{"formula": "Mg2AsN3", "sg": "Cmc21", "xc": "r²SCAN", "largest longitudinal component of the piezoelectric stress tensor in any direction [C/m2]": 1.82, "effective d33 along the optimum direction [pC/N]": 15.6, "maximum shear piezoelectric charge constant [pC/N]": 17.1, "absolute value of the hydrostatic piezoelectric modulus dh [pC/N]": 3.7, "maximum longitudinal piezoelectric voltage coefficient g33* [mV m/N]": 120, "maximum thickness-mode electromechanical coupling coefficient k_t² [%]": 15.8}
{"formula": "LiP5", "sg": "No. 33", "xc": "r²SCAN", "largest longitudinal component of the piezoelectric stress tensor in any direction [C/m2]": 0.51, "effective d33 along the optimum direction [pC/N]": 9.1, "maximum shear piezoelectric charge constant [pC/N]": 23.9, "absolute value of the hydrostatic piezoelectric modulus dh [pC/N]": 4.8, "maximum longitudinal piezoelectric voltage coefficient g33* [mV m/N]": 59.6, "thin-film piezo coefficient e31f (max.) [C/m2]": 0.71}
{"formula": "BiSbTe3", "sg": "No. 160", "xc": "r2SCAN+rVV10 and r2SCAN", "largest longitudinal component of the piezoelectric stress tensor in any direction [C/m2]": 0.51, "effective d33 along the optimum direction [pC/N]": 7.4, "maximum shear piezoelectric charge constant [pC/N]": 14.3, "absolute value of the hydrostatic piezoelectric modulus dh [pC/N]": 3.9, "maximum longitudinal piezoelectric voltage coefficient g33* [mV m/N]": 24.8, "maximum thickness-mode electromechanical coupling coefficient k_t² [%]": 0.3}
{"formula": "Ag2TeSe2S", "sg": "No. 9", "xc": "r2SCAN+rVV10 and r2SCAN", "largest longitudinal component of the piezoelectric stress tensor in any direction [C/m2]": 1.81, "maximum longitudinal piezoelectric voltage coefficient g33* [mV m/N]": 420, "maximum thickness-mode electromechanical coupling coefficient k_t² [%]": 59.0}